According to MACE-MPA-0 (machine-learned potential), MnAu2Ga (space group Fm-3m) (-1.2% uniaxial strain along [110]) has a volume of 17 Å³/atom.

According to PBEsol, Gd2Co2Si3Ge3 (space group C2) has a volume of 16 Å³/atom.

According to r²SCAN, InAl2P3 (space group Imm2) (at 1 GPa) has a volume of 22 Å³/atom.

At the PBEsol level, cubic YTiPtPd (space group F-43m, No. 216) shows a volume of 18 Å³/atom.

According to PBEsol, cubic CaLaPt4 (space group F-43m, No. 216) has a volume of 19 Å³/atom.

According to r²SCAN, Ag2HgGeSe3Te (space group Cm) (at 3 GPa) has a volume of 26 Å³/atom.

At the r²SCAN level, rhombohedral Ba2PdGe (space group R3m, No. 160) shows a volume of 40 Å³/atom.

According to HSE06, tetragonal CuCdSn2Sb4 (space group I-4, No. 82) has a volume of 32 Å³/atom.

According to HSE06+D3(BJ), 1T-NbS2 (space group P-3m1, No. 164) has a volume of 18 Å³/atom.

According to r²SCAN, monoclinic Pt2AgAu (space group P2/m, No. 10) has a volume of 16 Å³/atom.

At the BLYP level, orthorhombic Sr4SbCl5 (space group Immm, No. 71) shows a volume of 35 Å³/atom.

According to SCAN+rVV10, rhombohedral BaCN2 (space group R-3m, No. 166) (biaxial ε∥ = +1%, (0001) plane) has a volume of 20 Å³/atom.

At the HISS level, Cu2HgSnS4 (space group I-42m) (-2% uniaxial strain along [110]) shows a volume of 21 Å³/atom.

According to vdW-DF2, cubic Ba3GeN (space group Pm-3m, No. 221) has a volume of 35 Å³/atom.

According to r²SCAN+rVV10, trigonal Ga5Al3N8 (space group P3m1, No. 156) has a volume of 11 Å³/atom.

According to rVV10, monoclinic Sb3AsS2Se4 (space group Cm, No. 8) has a volume of 26 Å³/atom.